Simulation summary

DFT-r2SCAN gives a 2D form of As₄S₂OSe₃ (remark: doubtful) an ionization energy of 5.4 eV.
DFT-r2SCAN gives neutral Ti_Nb in HfTi₂NbN₄ [#2] (supercell size: 32 atoms) a density of states within about 0.4 eV of the Fermi level of 0.396 states/eV per atom.
rev-vdW-DF2 predicts that the PdAu(110) surface [#221] (9.1 Å slab) has a work function of 5.6 eV.
DFT-r2SCAN gives W_Ti (3-fold site) in Ti₄TeS₃ [#187] (dopant: W, 25%) a lattice constant a of 3.329 Å, a lattice constant c of 13.43 Å, a mean distance from the doped site to its 3 nearest neighbours of 2.452 Å and a change in volume per atom of -1.449 %.
Measurements on bulk CTa2 (P-3m1) find a band gap of 0 eV (a metal, no gap). DFT-r2SCAN predicts that the alpha-CTa₂(112̄0) surface (7.7 Å slab) has a calculated band gap of 0.0 eV.
DFT-PBE gives the (11-20) surface of MgHg2S2Se [P3m1] (8.4 Å film) an electron affinity of 4.5 eV.
PBE+D3(BJ) predicts that neutral v_Ga (next to 2 As and 2 P) in Ga₂Al₃P₃As₂ [#8] (supercell size: 30 atoms) (remark: doubtful: the moment doesn't fit the electron count, so bands are partly filled on this k-mesh) has a net spin moment of the cell of 1.37 μB and a largest spin moment on one atom of 0.162 μB.
DFT-PBE predicts that neutral Cu_In in Cu₂InGaO₄ [#187] (supercell size: 48 atoms) has a mean outward shift of the defect site's first shell of neighbours of -0.098 Å and a largest shift of a host atom of 0.108 Å.
DFT-PBE gives the BiInAsSb(112̄0) surface [#160] (6.2 Å slab) a work function of 4.0 eV.
DFT-PBE predicts that Cd_In (site 2 of 3) in In₅P₄As [#119] (dopant: Cd, 20%) has a lattice constant a of 4.210 Å, a lattice constant c of 30.42 Å, a mean distance from the doped site to its 4 nearest neighbours of 2.600 Å and a change in volume per atom of -0.381 %.
DFT-PBEsol gives the orthorhombic platinum monosilicide(010) surface (7.2 Å slab) a surface energy of 1.7 J/m2.
MACE-MPA-0 (machine-learned potential) gives the RuNiSi₂(001) surface [#4] (4.6 Å slab) a surface energy of 1.6 J/m2.
DFT (LDA) predicts that rhombohedral tetraaluminium tricarbide [#166] has a calculated smallest direct gap of 1.996 eV.
DFT-r2SCAN predicts that the (110) surface of CsTlClI [P4mm] (13.7 Å film) has a surface energy of 0.1 J/m2.
PBE+D3(BJ) gives Sb₈SeS₁₁ [#6] a mean distance from Se to its nearest neighbour of 2.715 Å and a mean distance from S to its nearest neighbour of 2.547 Å.
EAM (force field) gives PdNi₂ [#15] (remark: without LO-TO splitting) a highest zone-center phonon frequency of 268 cm-1.
DFT-r2SCAN predicts that neutral Sb_Se (next to 1 Bi and 5 Sb) in a sheet of BiSb₃Se₂Te₄ (supercell size: 20 atoms) has a work function of 5.0 eV.
PET-MAD-S 1.6 (machine-learned potential) gives the Ta₃NbC₄(110) surface [#123] (6.7 Å slab) a surface energy of 1.6 J/m2.
DFT-PBE gives Sn_Sc in ScGaO₃ [#148] (1 out of 8) a lattice constant a of 5.246 Å, a lattice constant c of 14.07 Å, a mean distance from the doped site to its 6 nearest neighbours of 2.256 Å and a change in volume per atom of 1.455 %.
PBEsol+D3(BJ) gives a 2D form of In₂SeS [#156] (3 layers thick) (remark: doubtful) an electron affinity of 5.1 eV.
DFT-PBEsol gives neutral Ta_Nb (site 1 of 4) in HfTaNb₄N₆ [#6] (supercell size: 24 atoms) a density of states within about 0.4 eV of the Fermi level of 0.276 states/eV per atom.
PET-MAD-S 1.6 (machine-learned potential) gives the (11-20) surface of TaNbC [P3m1] (4.7 Å film) a surface energy of 3.5 J/m2.
DFT-PBEsol predicts that the LT-TiPtGe(110) surface (12.5 Å slab) has a surface energy of 2.2 J/m2.
AM05 predicts that the B31 nickel monosilicide(100) surface (10.2 Å slab) has a density of states within about 0.2 eV of the Fermi level of 0.425 states/eV per atom.